According to PET-OMat-S (machine-learned potential), BaMnPb2 intermetallic (#139) (remark: without LO-TO splitting) has a top zone-centre optical mode of 171 cm⁻¹.

According to DFT (PBEsol), TaMnB4 (P63mc) (spins ferromagnetic) has an average volume per atom of 9 Å3/atom.

According to DFT (PBE), TaNbCN (#156) ((0001)-plane biaxial strain: +1%, cell clamped out of plane) has an average nearest-neighbor distance ⟨dNN⟩ of 2.229 Å, a minimum first-shell coordination distance d_min of C of 2.218 Å and a maximum distance from C to its first-shell neighbors of 2.223 Å.

At the DFT (PBEsol) level, InAlNSb (#156) shows an average volume per atom of 21 Å3/atom.

According to DFT (PBEsol), AlBN2 (#8) has a calculated bandgap of 2.2 eV.

According to MACE-MPA-0 (machine-learned potential), SrCaHfIrO6 (I-4) has a lowest zone-centre optic mode frequency (negative when imaginary) of -93.62 cm⁻¹.

According to PET-OMAD-S (machine-learned potential), rutile germanium(IV) oxide (+1.5% isotropic strain within the (001) plane) has a ΔE vs. the undeformed cell of 4.487 meV/atom and a mean in-plane stress (negative in compression) of 4.899 GPa.

At the DFT (PBEsol) level, a sheet of TiSSe (-1.5% in-plane uniaxial strain perpendicular to the shortest lattice vector) shows an electronic density of states near the Fermi level (within about 0.2 eV) of 0.281 states/eV per atom, a ΔE vs. the undeformed cell of 1.571 meV/atom and a 2D uniaxial stress σ (positive in tension) of -0.949 N/m.